Computed values

| formula | symmetry | system | theory | result |
|---|---|---|---|---|
| Zn3PtSr2Ge4 | P-4m2 | - | TM | mean density of states in a window of roughly ±0.4 eV centred on EF 0.353 states/eV per atom |
| Ag5Au2Pd | Pbam | neutral V_Au, periodic cell with 32 atoms | r2SCAN+SOC | mean density of states in a window of roughly ±0.4 eV centred on EF 0.278 states/eV per atom |
| CaAuInGa | C2/m | - | SOGGA | mean density of states in a window of roughly ±0.2 eV centred on EF 0.318 states/eV per atom |
| Zn4CuIr3 | I4/mmm | Li_Zn, 25% Li substitution | HSE06 | mean density of states in a window of roughly ±0.4 eV centred on EF 0.378 states/eV per atom |